{"compound": "MgCa₅", "space_group": "#123", "system": "(110)-oriented surface, 5.6 Å thick layer", "method": "MEAM (force field)", "surface energy [J/m2]": 0.48}
{"compound": "Ca2Bi3", "space_group": "C2/m", "system": "(110) surface, 12.0 Å film", "method": "r2SCAN", "surface energy [J/m2]": 0.41}